Crystal	Symmetry	System	Functional	Result
BiBeNa	P63/mmc, No. 194	-	hybrid DFT (HSE06)	calculated smallest direct gap 1.289 eV; hole mass (harmonic mean over directions) 0.191 m_e; shear modulus (Hill average) 22.62 GPa; Young's modulus (Hill average) 55.06 GPa; elastic constant C11 113.7 GPa; elastic constant C12 28.74 GPa
Cu2SiTe3	Cmc21, No. 36	-	DFT (LDA)	calculated smallest direct gap 0.550 eV
AlBN2	Pm, No. 6	+1.5% biaxial (100) strain at constant perpendicular cell length	hybrid DFT (HSE06)	calculated smallest direct gap 4.498 eV
Be2LiKSb2	P-3m1, No. 164	-	MN12-SX	calculated smallest direct gap 1.545 eV